DFT-r2SCAN gives Ti-site Ag at the (113) twin boundary in the C54 phase of TiSi2 (substituting on the most open Ti site, one solute atom per 0.72 nm², with a the shortest axis and c the longest) (remark: not checked against measurements) a segregation energy from substitutional solution in the TiSi2 bulk (negative when the solute is bound) of -0.95 eV.
rev-vdW-DF2 gives the band of the Ga-O stretch of OH bonded to Ga (one mode per cell) at the reacting site before the step O-SiH2(NHtBu)* + H2O → O-SiH2(OH)* + tBuNH2 (earlier: SiH2(NHtBu)2 binds at O-H and loses NHtBu as tBuNH2) on amorphous InGaZnO4 surface with 6.9 OH groups per nm² (simulation cell of 1.2 nm²) (remark: not checked against measurements; one small patch, and a learned potential made the glass) an IR intensity per cell with the field normal to the surface of 6.7 km/mol.
DFT-HSE06 gives interstitial C near SiO2 on the (0001)/(000-1) faces of 4H-SiC, model 3 (0.9 Å into the amorphous SiO2 from interface 1, the Si face, (0001), of 4H-SiC against SiO2, bonded to 1 C + 1 H at charge +2, bonded to 1 C + 1 H + 1 Si at charge -2) (remark: one site in one model; the defect moves or rebonds away from this site; this method missed its lab check) a position of the +2/+1 charge transition level relative to the valence-band maximum of 4H-SiC of 0.41 eV, an ε(+2/+1) relative to the conduction band minimum of 4H-SiC, measured downward of 2.72 eV, an E(+2/+1) − E_V, with E_V of amorphous SiO2 of 2.96 eV, a trap depth below the conduction band of amorphous SiO2, +2/+1 transition of 4.51 eV, a position of the +1/0 charge transition level relative to the valence-band maximum of 4H-SiC of 0.99 eV and an ε(+1/0) relative to the conduction band minimum of 4H-SiC, measured downward of 2.15 eV.
DFT-r2SCAN predicts that Si on the Hf site adjacent to a Li interstitial defect (Si_Hf–Li_i) in m-HfO2 (charge state +1) has a mean Bader charge on 2 O atoms at 1.5 Å from the defect centre of -1.49 e, an O Bader charge (one atom, 2.0 Å from the defect center) of -1.36 e, an O Bader charge (one atom, 2.5 Å from the defect center) of -1.46 e, a mean Bader charge on the 2 O atoms in the lower-valued of 2 groups at 2.7 Å from the defect centre of -1.46 e, a Bader charge of one O atom 2.7 Å from the defect center (higher value of the 2 types at that distance) of -1.29 e and an O Bader charge (one atom, 2.9 Å from the defect center) of -1.33 e.
r2SCAN-D4//ωB97X-D3(BJ) gives the gas-phase ion-pair formation e⁻ + ZnEt(NMe2) → ZnEt⁻ + NMe2⁺ (rearranged) + e⁻ (remark: not checked against measurements) a thermochemical threshold E_th(0 K) of 7.99 eV.
r2SCAN+rVV10//rev-vdW-DF2 gives Ir(CH2CHCH2)3 adsorbed on the Ir(211) surface precovered with 7.7 × 10^14 O atoms/cm² (A = 1.82 nm²) (remark: the same calculation in rev-vdW-DF2 missed its lab check on clean surfaces) an adsorption energy (negative values indicate binding) of -2.63 eV.
optB88-vdW//rev-vdW-DF2 gives SiCl3N(C(CH3)(NCH3))(CH3) adsorbed on the mixed Co/Si-terminated CoSi2(110) surface (remark: the same calculation in rev-vdW-DF2 missed its lab check on binding energies; a lower, chelated state may have been missed) a Gibbs adsorption energy within the harmonic approximation at 200 °C and 10 Pa of 0.65 eV, a Gibbs adsorption energy within the harmonic approximation at 300 °C and 10 Pa of 0.95 eV and a Gibbs adsorption energy within the harmonic approximation at 400 °C and 10 Pa of 1.26 eV.
DFT-HSE06 gives Ni on the Mg site (Ni_Mg) in magnesium oxide MgO (charge 0, spin 1, about Oh symmetry, nucleus: O with 5 Mg at 2.10 Å and 1 Ni at 2.11 Å, 2.11 Å from the atom with the most spin, mean of 6 alike) a ¹⁷O A-tensor eigenvalue of smallest magnitude of -12.9 MHz, a principal component of A(¹⁷O) with the second-largest magnitude of -12.9 MHz, a ¹⁷O principal hyperfine coupling constant (largest in magnitude) of -27.4 MHz and a core-polarization contribution to the ¹⁷O isotropic hyperfine coupling constant of 3.00 MHz.
RPBE//r2SCAN+rVV10 predicts that the reaction 1/2 I2(g) → I(surface) on initially bare Si(100), with buckled dimers (p(2×2)), after adsorbing 5.1 I per nm² (1.18 nm² cell) (remark: r2SCAN+rVV10 missed its lab check on metals) has a mean ΔE_rxn from zero up to this coverage of -1.42 eV and a mean energy change of the reaction on going from 3.4 nm⁻² to this coverage of -1.24 eV.
DFT-r2SCAN predicts that Si on P's site at the In core of the perfect 60° dislocation in InP (space group F-43m) (Burgers vector 1/2⟨110⟩, line along ⟨110⟩, glide plane (111), core structure: glide set, with a 5/7 ring and a single period, one defect per 16.7 Å of line) (remark: this method missed its lab check in Si; includes the potential of a charged line, which depends on the cell) has a segregation energy to the dislocation with E_F at VBM + 0.22 eV, sign chosen so that positive means attraction of 0.70 eV and a segregation energy to the dislocation with E_F at VBM + 0.89 eV, sign chosen so that positive means attraction of 0.70 eV.
PBE0-D3(BJ) on r2SCAN+rVV10 geometries gives the reaction Si-O + H2S → Si-SH + H-O of one molecule with one Si-O bond in PSG with a cation fraction P/(P + Si) of 1/9 (model Si32P4O74) (attack on Si bonded to 4 O, cleaving one typical 1.62 Å bond to O that bridges 2 Si at 148°) (remark: the same calculation in r2SCAN+rVV10 missed its lab check on reaction energies; the glass is a bond-switching model) a ΔE_rxn (vs. free molecule + empty glass, negative = favourable) of 1.36 eV.
transition-state theory on rev-vdW-DF2//r2SCAN+rVV10 gives the reaction Cl* + H* → HCl(g) (recombinative desorption) at two top atoms that face each other across a trough (Ga-Cl and Sb-H) on otherwise clean GaSb(110) (1.58 nm² cell) (remark: r2SCAN+rVV10 missed its lab check on barriers; the products lie above the transition state) a log k (base 10, s⁻¹), 400 °C of 9.8, a log k (base 10, s⁻¹), 550 °C of 10.3 and a log k (base 10, s⁻¹), 700 °C of 10.7.
PBEsol on HSE06 geometries gives Ca on the Al site adjacent to a missing O atom (Ca_Al–V_O) in α-Al2O3 (space group R-3c, no. 167) (charge 0, spin 1/2, about C1 symmetry, nucleus: Ca with 5 O at 2.09 to 2.44 Å, part of the defect, 3.03 Å from the atom with the most spin) (remark: the isotropic part lacks core polarization) an a_iso for calcium-43 of -74.5 MHz and an anisotropic ⁴³Ca hyperfine constant b (A∥ = a + 2b) of -7.17 MHz.
DD-r2SCAN gives Si on the La site (Si_La) in A-type La2O3 (μ_tot(q = +1) = 0 μB, μ_tot(q = 0) = 1 μB) (remark: one charge is never the lowest (negative U); depends on the cell's size) a transition level ε(+1/0) measured from the VBM of 5.23 eV and a transition level ε(+1/0) measured down from the CBM of 0.80 eV.
DD-r2SCAN gives Ir on Si's site in 3C-SiC (space group F-43m) (net spin 0 μB at charge +1 and 1 μB at charge 0) (remark: such values missed their lab check) a luminescence band width at 0 K for capture of a hole by the defect with charge 0 of 0.36 eV.
r2SCAN+rVV10 predicts that the reaction F* + SiF3* → SiF4 (ligand's removal by a reducing agent's fragment; following SiF4 → SiF3* + F*; the grafted Si is bonded to three Ta of the surface) on bare Ta(110) (1.23 nm² cell) (remark: not checked against measurements; other bonds change too) has a reverse activation barrier measured from the adsorbed final state of 1.05 eV.
r2SCAN+rVV10//rev-vdW-DF2 predicts that Si2Cl6* → SiCl2SiCl3* + Cl* on F-precovered, Si-terminated Mo3Si(110) (14.8 F/nm²) (A = 1.35 nm²) (remark: the same calculation in rev-vdW-DF2 missed its lab check on clean surfaces' barriers; the surface itself rearranges; the layer rearranges into a lower form than its reference; the layer has a lower arrangement that the search missed; counts from the reactant's rearranged layer; the top may be too high, as its layer is in a higher form than the reactant's; may include a further rebuilding of the surface; a lower path may have been missed) has an activation barrier relative to the adsorbed reactant of 2.32 eV.
PBEsol on HSE06 geometries gives Zn on the Al site adjacent to a missing Al atom (Zn_Al–V_Al) in aluminum nitride AlN (charge -1, spin 3/2, about Cs symmetry, nucleus: Al with 4 N at 1.87 to 1.89 Å, 3.75 Å from the atom with the most spin, mean of 2 alike) a quadrupole coupling constant C_Q(²⁷Al) of -3.46 MHz and a local spin population from Voronoi analysis of 0.002 electrons.
PBEsol ΔSCF on r2SCAN+rVV10 geometries predicts that a C atom (in a molecule with no bond to the surface; bonded to 3 C and Pt) of intact adsorbed Pt(MeCp)Me3 on pristine NiAl (110) facet (adsorbed at a surface density of 1.08 × 10¹⁴ per cm²) (remark: its lab check passed, but had no case like this; a charge-transfer final state, so the main line may lie higher) has a binding energy of the C 1s photoemission line (zero at the Fermi level, calibrated using one measured line) of 285.12 eV.
rev-vdW-DF2//r2SCAN+rVV10 predicts that the reaction O-Zr(C5H5)(NMe2)2* + OH → O-Zr(C5H5)(NMe2)(OH)* + NMe2 (ligand's substitution by a radical; following O-H* + ZrCp(NMe2)3 → O-Zr(C5H5)(NMe2)2* + HNMe2; the grafted Zr is bonded to two O of the surface) on hydroxylated monoclinic ZrO2(-111), with 4.5 bridging OH per nm² (1.33 nm² cell) (remark: not checked against measurements) has an E(separated products) − E(separated reactants) of -2.25 eV.
r2SCAN+rVV10 gives the band of the rock of CH3 bonded to Si (mixed with the antisymmetric Si-C stretch of CH3 bonded to Si; the 2nd highest in wavenumber of 3 such; 2 modes per cell) at the reacting site before the step O-SiMe3* + ZrCl4 → O-ZrCl3* + SiMe3Cl (earlier: SiMe3(NMe2) binds at O-H and loses NMe2 as HNMe2) on α-cristobalite SiO2(101) with 4.9 single silanols per nm² (1.6 nm² cell) (remark: such values missed their lab check in r2SCAN+rVV10) a mean harmonic wavenumber weighted by IR intensity of 763 cm-1 and a harmonic wavenumber after deuteration (H → D) of 622 cm-1.
transition-state theory with Eckart tunneling on CCSD(T)//ωB97X-D3(BJ) predicts that gas-phase ligand exchange between RuF5 and GeH4 to form RuHF4 and GeH3F (remark: not checked against measurements; overstated, as the saddle lies below the reactants; its basis overbinds saddles with such heavy atoms, so the barrier is probably too low) has a log₁₀ of the rate coefficient in cm³ molecule⁻¹ s⁻¹ at 100 °C in the high-pressure limit of -9.5, a log₁₀ of the rate coefficient in cm³ molecule⁻¹ s⁻¹ at 200 °C in the high-pressure limit of -9.5, a log₁₀ of the rate coefficient in cm³ molecule⁻¹ s⁻¹ at 300 °C in the high-pressure limit of -9.7 and a log₁₀ of the rate coefficient in cm³ molecule⁻¹ s⁻¹ at 400 °C in the high-pressure limit of -10.0.
PBEsol on r2SCAN geometries predicts that manganese impurity atoms dissolved in W (space group Pm-3n, no. 223) (remark: the same calculation in r2SCAN missed its lab check) has a Q_int (equilibrium, from the most stable site) of 5.42 eV.
r2SCAN with HSE06 band edges gives Rh on the Al site (Rh_Al) in ordered Ga0.75Al0.25P (space group P-43m, no. 215) (chemically ordered alloy, growth conditions giving the lowest formation energy, Δμ(Rh) = -1.3 eV, Δμ(Al) = -1.03 eV with respect to elemental Rh and Al) (remark: an unsure finite-size correction; not checked against measurements) a formation energy (charge -4, Fermi level at VBM) of 11.03 eV.
DFT-HSE06 predicts that an O vacancy with added N near the interface of orthorhombic Hf0.5Zr0.5O2(100) on amorphous Al2O3 (0.0 Å into the amorphous Al2O3 from interface 1) (remark: one site in one model; includes a wider rearrangement of the stack; its depth differs with its charge; this method missed its lab check) has a thermodynamic transition level (+5/+4) with respect to the valence band maximum of orthorhombic Hf0.5Zr0.5O2 of 1.13 eV.
LAK on r2SCAN geometries predicts that an O atom (of a hydroxyl; neighbours Ga at 1.91 Å (which has 4 O), Ga at 1.95 Å (5 O); H at 0.992 Å; 0.99 Å from the defect) at interstitial H (charge +1; as a hydroxyl; nearest metals Ga at 2.3 Å, Ga at 2.5 Å, Ga at 2.6 Å, Ga at 2.7 Å and Ga at 2.9 Å) in amorphous ternary oxide containing indium and gallium in a mole ratio of 1 to 5 (remark: such values missed their lab check; a learned potential made the glass) has a C_Q(¹⁷O) of 6.19 MHz and an asymmetry η_Q of the quadrupole coupling tensor of 0.80.
r2SCAN ΔSCF on HSE06 geometries gives an O atom (bonded to 2 Si at 1.62 to 1.64 Å with an angle of 167°; 3.8 Å from the defect's centre; 1.1 Å into the amorphous SiO2 from the interface) at a Si dangling bond (backed by three Si, a model of the Pb1 centre) with added Br (charge 0; at the interface) in a stack of SiO2 on Si(001) (remark: atoms' shifts narrowly missed their lab check; one small model of the interface) a change in the same atom's O 1s binding energy on introducing the defect of -0.14 eV.
rev-vdW-DF2 predicts that the reaction CHNH2* → CNH2* + H* on Pt(111) (remark: not checked against measurements) has a reaction energy relative to isolated adsorbed species, without coadsorbate interactions of -0.40 eV.
r2SCAN ΔSCF on r2SCAN+rVV10 geometries predicts that an I atom (bonded to Si) of intact adsorbed SiI4 on Ru(0001) slab with an ordered (2×2) overlayer of O adatoms in threefold hcp positions (¼ monolayer) (adsorbed at a surface density of 0.99 × 10¹⁴ per cm²) (remark: its lab check passed, but had no case like this; at best metastable, as a reacted form is lower; a charge-transfer final state, so the main line may lie higher) has a binding energy of the I 3d5/2 photoemission line (zero at the Fermi level, calibrated using one measured line) of 619.24 eV.
RPBE on r2SCAN geometries predicts that zinc impurity atoms dissolved in zirconium boride ZrB2 (space group P6/mmm, no. 191) (rich limits from the elemental reference phases or the onset of spontaneous vacancy formation, neglecting secondary compound phases) (remark: not checked against measurements; may not be converged with the cell's size; this route is in doubt) has an equilibrium activation energy for diffusion by the interstitial mechanism, relative to its most stable site (Zr-rich limit) of 9.40 eV and an equilibrium activation energy for diffusion by the interstitial mechanism, relative to its most stable site (B-rich limit) of 9.39 eV.
transition-state theory on r2SCAN+rVV10 with PBEsol's prefactor gives a single Zr adatom at a close-packed step on vicinal V(110) (remark: this method missed its lab check on barriers; the search for paths was incomplete; the program warned about an electronic state) a terrace hopping rate per path at 25 °C of 1.6e+10 s⁻¹ and a terrace hopping rate per path at 100 °C of 4.3e+10 s⁻¹.
LAK on r2SCAN geometries predicts that a Ga atom (bonded to 4 O; 2.75 Å from the defect) at interstitial H (charge -1; as H on metal; nearest metals Ga at 1.6 Å, In at 2.1 Å, Ga at 2.8 Å, Ga at 2.8 Å and Ga at 2.8 Å) in amorphous ternary oxide containing indium and gallium in a mole ratio of 1 to 2 (remark: such values missed their lab check; a learned potential made the glass; usually not the lowest form at this charge) has a C_Q (e²qQ/h) of ⁷¹Ga of 25.6 MHz.